First-principles data

formula; symmetry; system; functional; remark; result
otherwise H-covered Si(001)-2×1; -; "band of the bend of H bonded to two Si (mixed with the bend of SiH bonded to two Si; the higher in wavenumber of 2 such; one mode per cell) at the reacting site after the step Cl* + H* → HCl(g) (with both atoms from the first of two neighbouring top atoms that aren't dimerised (SiH-Cl and SiH-H); each site atom also has an outer H), 2.4 nm² cell"; rev-vdW-DF2; the product may have lower forms; wave number (harmonic) 792 cm⁻¹
adsorbate-free Ru(0001); -; band of the antisymmetric C-H stretch of CH3 bonded to C (2 modes per cell) at the reacting site after the step EtSH → SEt* + H* (EtSH dissociates at a bond to H), in-plane cell area of 1.0 nm²; PBEsol; "such values missed their lab check in r2SCAN+rVV10; the product may have lower forms"; intensity-weighted ⟨ν̃_harm⟩ 3026 cm⁻¹
Si0.25Ge0.75(001)-2×1:H (termination intact outside the reaction site); -; band of the antisymmetric Ge-H stretch of GeH3 bonded to Si (4 modes per cell) at the reacting site after the step Ge2H6(g) → GeH3* + GeH3* (at the two atoms of one dimer (bare Si and bare Si)), in-plane cell area of 2.5 nm²; r2SCAN+rVV10; the product may have lower forms; "intensity-weighted ⟨ν̃_harm⟩ 2137 cm⁻¹; anharmonic vibrational frequency in the Morse approximation 2060 cm⁻¹; harmonic band position after H → D exchange 1524 cm⁻¹"
gaseous CF2; -; name: difluorocarbene; ωB97X-D3(BJ); -; "harmonic vibrational frequency of mode 1 of 3 (ascending order) 676 cm⁻¹; harmonic vibrational frequency of mode 2 of 3 (ascending order) 1150 cm⁻¹; harmonic vibrational frequency of mode 3 of 3 (ascending order) 1258 cm⁻¹"
hydroxyl-covered (0001) face of alpha-Al2O3 with 15.3 bridged OH groups/nm²; -; band of the symmetric C-H stretch of CH3 bonded to Si (3 modes per cell) at the reacting site after the step O-H* + SiMe3(NMe2) → O-SiMe3* + HNMe2, in-plane cell area of 1.4 nm²; PBEsol; "such values missed their lab check in r2SCAN+rVV10; the product may have lower forms"; intensity-weighted ⟨ν̃_harm⟩ 2935 cm⁻¹
β-Si3N4(0001) with 6.0 NH2/nm² and 6.0 NH/nm²; -; "band of the umbrella of CH3 bonded to N (mixed with the antisymmetric deformation of CH3 bonded to Si; 2 modes per cell) at the reacting site after the step N-H* + SiMe2(NMe2)2 → N-SiMe2(NMe2)* + HNMe2, in-plane cell area of 1.5 nm²"; r2SCAN+rVV10; "such values missed their lab check in r2SCAN+rVV10; the product may have lower forms"; "intensity-weighted ⟨ν̃_harm⟩ 1448 cm⁻¹; harmonic band position after H → D exchange 1101 cm⁻¹"
gaseous Nb(NH2); -; name: amidoniobium; ωB97X-D3(BJ); -; "harmonic vibrational frequency of mode 1 of 6 (ascending order) 528 cm⁻¹; harmonic vibrational frequency of mode 2 of 6 (ascending order) 535 cm⁻¹; harmonic vibrational frequency of mode 3 of 6 (ascending order) 659 cm⁻¹; harmonic vibrational frequency of mode 4 of 6 (ascending order) 1563 cm⁻¹; harmonic vibrational frequency of mode 5 of 6 (ascending order) 3526 cm⁻¹; harmonic vibrational frequency of mode 6 of 6 (ascending order) 3616 cm⁻¹"
zinc-blende InP; F-43m; N on P's site next to O on P's site, charge 0, Cs symmetry, local vibrational mode: the highest of 6; HSE06 at r2SCAN's lattice; -; vibrational wavenumber in the harmonic approximation using a cell with 64 sites and a single k point 456 cm⁻¹
HfZrO4; Pc; vacancy of Zr next to interstitial H, polar orthorhombic phase, Hf and Zr in alternate (001) planes, charge -1, C1 symmetry, local vibrational mode: the 2nd highest of 3, a bend or wag of H across its bond to O; HSE06 at r2SCAN's lattice; -; wave number within the harmonic approximation 1031 cm⁻¹
gaseous BiF3⁻; -; doublet, anion of: bismuth trifluoride; ωB97X-D3(BJ); -; "harmonic vibrational frequency of mode 1 of 6 (ascending order) 50 cm⁻¹; harmonic vibrational frequency of mode 2 of 6 (ascending order) 60 cm⁻¹; harmonic vibrational frequency of mode 3 of 6 (ascending order) 84 cm⁻¹; harmonic vibrational frequency of mode 4 of 6 (ascending order) 383 cm⁻¹; harmonic vibrational frequency of mode 5 of 6 (ascending order) 389 cm⁻¹; harmonic vibrational frequency of mode 6 of 6 (ascending order) 436 cm⁻¹"
AlN(10-10) with NH2 and H coadsorbed one per site on all first-layer Al and N atoms respectively; -; band of the antisymmetric N-H stretch of weakly hydrogen-bonded NH2 bonded to Al and Hf (one mode per cell) at the reacting site after the step N-H* + Hf(NMe2)4 → N-Hf(NMe2)3* + HNMe2, in-plane cell area of 0.9 nm²; rev-vdW-DF2; the product may have lower forms; wave number (harmonic) 3321 cm⁻¹
alpha-cristobalite SiO2 (101) surface carrying 4.9 × 10¹⁴ single silanols/cm²; -; band of the bend of OH bonded to Si (one mode per cell) at the reacting site after the step O-H* + InMe3 → O-InMe2* + CH4, in-plane cell area of 1.6 nm²; r2SCAN+rVV10; "such values missed their lab check in r2SCAN+rVV10; the product may have lower forms"; "wave number (harmonic) 1059 cm⁻¹; harmonic band position after H → D exchange 797 cm⁻¹"
monoclinic ZrO2; P21/c; interstitial C, charge +2, C1 symmetry, local vibrational mode: the 2nd highest of 3, an asymmetric O-C-O stretch; r2SCAN; its lab check passed, but had no case like this; "wave number within the harmonic approximation 1173 cm⁻¹; ω_harm (¹²C → ¹³C at the defect's C) 1142 cm⁻¹; harmonic wavenumber after ¹⁶O → ¹⁸O isotopic substitution of one oxygen atom 1.32 Å from the defect's carbon 1158 cm⁻¹"
molybdenite (MoS2); P63/mmc, hexagonal; F–H complex (F_S–H_i), 2H polytype, at the measured lattice, charge 0, Cs symmetry, local vibrational mode: the 3rd highest of 3, a bend or wag of H across its bonds to Mo and F; PBEsol; -; wave number within the harmonic approximation 617 cm⁻¹
gaseous RuFCl2; -; name: dichlorofluororuthenium; ωB97X-D3(BJ); -; "harmonic vibrational frequency of mode 1 of 6 (ascending order) 60 cm⁻¹; harmonic vibrational frequency of mode 2 of 6 (ascending order) 106 cm⁻¹; harmonic vibrational frequency of mode 3 of 6 (ascending order) 150 cm⁻¹; harmonic vibrational frequency of mode 4 of 6 (ascending order) 365 cm⁻¹; harmonic vibrational frequency of mode 5 of 6 (ascending order) 423 cm⁻¹; harmonic vibrational frequency of mode 6 of 6 (ascending order) 666 cm⁻¹"
gaseous CHFI⁻; -; singlet, anion of: fluoroiodomethyl radical; ωB97X-D3(BJ); -; "harmonic vibrational frequency of mode 1 of 6 (ascending order) 168 cm⁻¹; harmonic vibrational frequency of mode 2 of 6 (ascending order) 383 cm⁻¹; harmonic vibrational frequency of mode 3 of 6 (ascending order) 896 cm⁻¹; harmonic vibrational frequency of mode 4 of 6 (ascending order) 958 cm⁻¹; harmonic vibrational frequency of mode 5 of 6 (ascending order) 1344 cm⁻¹; harmonic vibrational frequency of mode 6 of 6 (ascending order) 2872 cm⁻¹"